| Crystal | System | Functional | Remark | Shortest interatomic distance between a substituted site and the remainder of the film [angstrom] |
|---|---|---|---|---|
| Ag5Al intermetallic | film with its surfaces parallel to the (11-20) planes, about 9 Å thick ({110} on the underlying cubic axes), with Cd for the outermost Ag | DFT (PBEsol) | doubtful: a label or description may not fit the structure that was computed | 2.723 |